DFT results

With r²SCAN, we obtain for Si at the Σ7 (321)[-111] symmetric tilt grain boundary in bcc Mo (most stable site, one solute atom per 0.93 nm²) a smallest Si-Mo spacing around the Si solute of 2.50 angstrom, a Bader charge of the silicon solute of -0.61 e and a site volume of the Si solute from Voronoi tessellation of 14.7 Å3.